Calculated properties

## single cobalt adatom at an A-type step, with its square microfacet, on Os(0001)
r2SCAN+rVV10 results
d(Os)_min at the bottom of the step: 2.48 Å
Bader charge at the step's foot: 0.31 e
magnitude of the Hirshfeld spin moment at the step's foot: 2.12 μ_B